Relaxed structures from a DFT study of interstitial N at the metastable form of the coincidence interface of C54 TiSi2(001) with N-terminated TiN(111)

They can include metastable forms and reference structures, such as a clean host or a free molecule. Learned potentials proposed many of the starting structures, and made any amorphous part.

A slab (N76Si80Ti97, net moment 0.1 μB), relaxed in r2SCAN with the first 59 atoms held:
253
Lattice="11.873 4.1324 0 2.3153 12.3972 0 0 0 33.23" pbc="T T F"
Ti 6.681 12.847 12.448
Ti 1.513 0.639 12.522
Ti 5.979 2.877 12.541
Ti 7.616 5.262 12.514
Ti 4.733 5.464 12.549
Ti 12.098 7.407 12.549
Ti 9.21 7.651 12.517
Ti 6.356 7.856 12.505
Ti 3.435 8.077 12.505
Ti 7.928 10.238 12.548
Ti 5.11 10.427 12.481
Ti 3.102 3.053 12.57
Ti 10.534 5.026 12.566
Ti 1.791 5.681 12.616
Ti 10.799 10.035 12.579
Ti 2.23 10.663 12.608
Ti 12.423 12.433 12.615
Ti 9.538 12.677 12.582
Ti 11.206 15.053 12.567
N 4.486 2.087 13.59
N 1.609 2.26 13.645
N 10.602 6.675 13.614
N 7.726 6.929 13.596
N 1.984 7.333 13.628
N 6.113 4.529 13.705
N 6.452 9.472 13.668
N 5.291 12.108 13.702
N 9.004 4.4 13.827
N 9.258 9.31 13.815
N 3.703 9.65 13.781
N 10.833 11.763 13.75
N 7.948 11.984 13.769
N 2.391 12.278 13.806
N 9.711 14.342 13.759
N 12.093 9.033 13.856
N 12.606 14.183 13.867
N 3.217 4.712 14.22
N 4.814 7.095 14.188
Si 4.128 8.533 15.147
Ti 4.155 11.219 15.131
Si 6.618 12.36 15.052
Ti 9.077 11.016 15.167
Si 8.97 5.514 15.3
Ti 6.744 7.011 15.324
Ti 11.276 15.274 15.314
Si 1.839 1.852 15.378
Ti 4.311 2.91 15.352
Si 6.627 4.293 15.409
Si 4.253 5.746 15.351
Ti 11.431 7.12 15.373
Si 9.136 8.355 15.383
Si 6.536 9.832 15.397
Si 11.361 12.067 15.446
Si 13.204 13.62 15.448
Si 9.004 14.188 15.393
Si 11.645 4.557 15.455
Ti 1.834 7.019 15.526
Si 11.561 9.672 15.485
Si 1.997 4.238 15.583
N 4.492 2.131 6.512
N 1.606 2.35 6.52
N 8.991 4.295 6.523
N 6.107 4.516 6.523
N 3.222 4.738 6.53
N 10.604 6.695 6.522
N 7.722 6.906 6.512
N 4.834 7.121 6.518
N 1.954 7.342 6.543
N 12.217 9.093 6.538
N 9.342 9.304 6.518
N 6.456 9.517 6.503
N 3.566 9.732 6.517
N 10.96 11.694 6.539
N 8.079 11.915 6.509
N 5.188 12.133 6.5
N 2.307 12.348 6.519
N 12.568 14.083 6.536
N 9.697 14.304 6.526
Ti 2.987 1.401 7.331
Ti 11.981 5.747 7.349
Ti 9.1 5.964 7.343
Ti 6.218 6.186 7.341
Ti 7.836 8.576 7.332
Ti 4.951 8.792 7.333
Ti 9.45 10.969 7.347
Ti 6.569 11.188 7.318
Ti 3.688 11.401 7.332
Ti 8.185 13.583 7.337
Ti 7.484 3.576 7.351
Ti 4.6 3.794 7.351
Ti 1.721 4.011 7.361
Ti 3.334 6.402 7.363
Ti 10.717 8.356 7.354
Ti 2.071 9.008 7.37
Ti 12.329 10.752 7.383
Ti 11.067 13.358 7.368
Ti 12.682 15.75 7.355
N 1.493 0.676 8.874
N 5.998 2.849 8.875
N 3.106 3.077 8.881
N 10.494 5.024 8.886
N 7.62 5.236 8.879
N 4.72 5.457 8.894
N 1.838 5.677 8.906
N 12.101 7.426 8.885
N 9.222 7.636 8.881
N 6.335 7.842 8.867
N 3.453 8.063 8.886
N 10.834 10.031 8.91
N 7.962 10.245 8.867
N 5.069 10.464 8.858
N 2.19 10.673 8.89
N 12.447 12.419 8.912
N 9.58 12.639 8.891
N 6.693 12.863 8.865
N 11.199 15.027 8.9
Ti 4.495 2.157 10.019
Ti 1.605 2.348 10.043
Ti 9 4.295 10.035
Ti 10.61 6.686 10.038
Ti 7.712 6.893 10.024
Ti 4.83 7.116 10.023
Ti 9.339 9.3 10.03
Ti 6.451 9.513 10.017
Ti 3.571 9.724 10.036
Ti 8.079 11.912 10.008
Ti 5.183 12.124 9.986
Ti 9.697 14.315 10.037
Ti 6.108 4.52 10.069
Ti 3.227 4.74 10.069
Ti 1.955 7.326 10.096
Ti 12.222 9.088 10.064
Ti 10.96 11.697 10.091
Ti 2.311 12.333 10.059
Ti 12.584 14.076 10.069
N 6.578 11.177 11.228
N 2.993 1.41 11.26
N 7.504 3.576 11.299
N 4.599 3.806 11.309
N 1.727 4.014 11.32
N 12.001 5.738 11.29
N 9.12 5.966 11.294
N 6.206 6.178 11.291
N 3.331 6.391 11.327
N 10.719 8.375 11.299
N 7.827 8.576 11.267
N 4.96 8.772 11.256
N 2.069 9.005 11.328
N 9.432 10.984 11.323
N 3.706 11.385 11.295
N 11.063 13.375 11.332
N 8.193 13.595 11.264
N 12.707 15.745 11.327
N 12.322 10.753 11.353
Ti 3.027 9.074 17.392
Ti 7.82 9.067 17.428
Si 7.787 11.801 17.396
Ti 5.479 13.246 17.366
Ti 10.168 13.201 17.431
Si 7.793 3.546 17.546
Ti 5.462 4.997 17.478
Ti 10.215 4.952 17.474
Si 5.43 7.718 17.505
Si 10.206 10.43 17.527
Si 5.446 10.571 17.473
Si 2.997 11.786 17.486
Si 12.578 14.678 17.537
Si 0.784 2.26 17.623
Si 5.503 2.254 17.564
Si 3.126 3.596 17.583
Si 3.155 6.352 17.56
Si 7.913 6.369 17.556
Si 10.18 7.649 17.585
Ti 12.632 9.091 17.644
Si 12.515 11.778 17.698
Si 3.1 2.187 19.608
Si 5.453 3.57 19.64
Si 5.515 6.379 19.646
Si 3.035 7.738 19.644
Si 7.832 7.697 19.639
Ti 5.445 9.121 19.618
Si 3.12 10.476 19.632
Si 7.87 10.484 19.559
Si 10.169 11.812 19.623
Si 5.382 11.854 19.579
Ti 7.815 13.192 19.597
Ti 0.718 0.795 19.681
Si 0.686 3.549 19.727
Si 10.158 3.581 19.681
Ti 7.856 4.947 19.68
Ti 3.096 4.983 19.674
Si 10.258 6.332 19.684
Ti 10.231 9.076 19.685
Si 12.605 10.49 19.747
Ti 12.555 13.258 19.704
Si 10.23 14.602 19.652
Si 4.278 1.517 21.669
Si 6.673 8.391 21.739
Si 8.968 9.771 21.743
Ti 6.625 11.124 21.685
Ti 1.947 2.924 21.793
Ti 6.661 2.894 21.785
Si 4.351 4.324 21.757
Si 6.614 5.605 21.807
Si 1.884 5.678 21.812
Ti 4.261 7.042 21.775
Ti 9.026 7.009 21.813
Si 1.932 8.465 21.841
Si 4.246 9.768 21.832
Ti 11.357 11.156 21.822
Si 4.285 12.507 21.817
Si 9.045 12.549 21.752
Ti 13.759 15.304 21.771
Si 9.053 4.261 21.858
Si 11.408 5.644 21.864
Si 11.396 8.422 21.892
Si 11.311 13.891 21.896
Si 6.657 12.538 23.721
Si 2.078 1.526 23.836
Ti 4.272 2.893 23.828
Si 11.466 4.255 23.91
Si 4.224 5.576 23.945
Ti 6.7 7.003 23.947
Si 4.511 8.376 23.948
Si 8.831 8.524 23.855
Si 6.632 9.711 23.907
Ti 8.956 11.112 23.912
Si 8.788 13.84 23.901
Si 13.641 14.055 23.921
Si 6.565 4.263 24.002
Si 1.94 4.407 23.952
Si 9.022 5.633 23.977
Ti 2.032 7.081 23.99
Si 11.647 9.732 23.973
Si 11.585 12.413 23.985
Ti 11.411 7.026 24.093
Ti 4.322 11.164 24.091
Ti 11.331 15.303 24.126
Si 9.976 12.71 25.647
Si 3.1 9.051 25.692
Si 10.076 9.393 25.697
Si 6.681 11.21 25.728
Si 1.071 1.273 25.904
Si 4.963 6.623 25.935
Si 9.203 7.199 25.917
Ti 6.082 13.622 25.895
Si 2.475 3.399 25.996
Ti 10.46 5.003 26.015
Ti 6.775 2.607 26.147
Ti 7.46 5.279 26.142
Ti 12.395 13.655 26.071
Si 4.773 4.051 26.208
Si 8.951 3.338 26.967
